Cr2AlC [R-3m], (11-20) surface, 4.2 Å film
functional: PBEsol+DMFT
largest persistent d-electron local moment in the paramagnet: 3.159 μ_B
max. instantaneous d moment: 3.465 μ_B

MnLaNP [P4/nmm], Hf-on-La substitution (HfLa), 1/8 substitution
functional: PBEsol+DMFT
largest persistent d-electron local moment in the paramagnet: 1.131 μ_B
max. instantaneous d moment: 2.143 μ_B

Cr5Al [Cmmm], (100) surface, 8.2 Å film
functional: PBEsol+DMFT
largest persistent d-electron local moment in the paramagnet: 1.130 μ_B
max. instantaneous d moment: 2.437 μ_B
QP mass enhancement: 1.691

molybdenum oxytrichloride [C2], N-on-O substitution (NO), 1/6 substitution
functional: PBEsol+DMFT
largest persistent d-electron local moment in the paramagnet: 0.878 μ_B
max. instantaneous d moment: 1.725 μ_B

Sn₂Fe₃Ge [P6/mmm], As-on-Ge substitution (AsGe), 1/6 substitution
functional: PBEsol+DMFT
remark: not the ground state
largest persistent d-electron local moment in the paramagnet: 1.665 μ_B
max. instantaneous d moment: 2.249 μ_B

Cu₂Ni₂Co₃ [R3m]
functional: PBEsol+DMFT
largest persistent d-electron local moment in the paramagnet: 0.981 μ_B
max. instantaneous d moment: 1.653 μ_B

CrHf₂N₃(001) slab [I4/mmm], 13.1 Å thick
functional: PBEsol+DMFT
largest persistent d-electron local moment in the paramagnet: 2.835 μ_B
max. instantaneous d moment: 3.179 μ_B

FeY₆Sb₂ [P6̄2m], Sn-on-Sb substitution (SnSb), 16.7% Sn-doped
functional: PBEsol+DMFT
largest persistent d-electron local moment in the paramagnet: 0.444 μ_B
max. instantaneous d moment: 1.919 μ_B

Cu₂SrAs₂, (100) film, about 11 Å thick, orientation given in the ordered crystal's axes, with palladium in place of the outermost copper
functional: PBEsol+DMFT
largest persistent d-electron local moment in the paramagnet: 0.020 μ_B
max. instantaneous d moment: 0.748 μ_B
QP mass enhancement: 1.006

1T-VS2 [P-3m1], Te substituting for V, 11.1% Te
functional: PBEsol+DMFT
largest persistent d-electron local moment in the paramagnet: 0.540 μ_B
max. instantaneous d moment: 1.876 μ_B

AgV₄Te₈(001) slab [F4̄3m], 16.3 Å thick
functional: PBEsol+DMFT
largest persistent d-electron local moment in the paramagnet: 1.939 μ_B
max. instantaneous d moment: 2.523 μ_B

CrHf₄N₃ [P6₃/mmc], Ti-on-Hf substitution (TiHf) (3-fold site), 12.5% Ti-doped
functional: PBEsol+DMFT
largest persistent d-electron local moment in the paramagnet: 3.543 μ_B
max. instantaneous d moment: 3.820 μ_B